Computed values

Q: What does r²SCAN give for the (3 1 1) surface of Rh [No. 225] (topmost Rh site, optimized 1×1 slab, 16.0 Å thick, cut between layers with spacing d = 1.15 Å) (remark: r2SCAN probably overstates the clean faces' magnetism)?
A: The outward displacement from the bulk site is -0.15 Å, the lateral displacement from the bulk site is 0.03 Å, the Bader charge is -0.04 e and the shortest Rh-Rh distance is 2.586 Å.

Q: What does r²SCAN give for the (1 1 1) surface of PbS [No. 225] (17.3 Å slab, relaxed (1×1) cell, cleaved between planes 1.73 Å apart, Pb- and S-terminated faces, topmost S atom of the S-terminated face) (remark: may depend on the slab's thickness)?
A: The outward displacement from the bulk site is 0.17 Å, the lateral displacement from the bulk site is 0.00 Å, the Bader charge is -0.75 e, the shortest S-Pb distance is 2.754 Å and the atomic magnetic moment is 0.13 μB.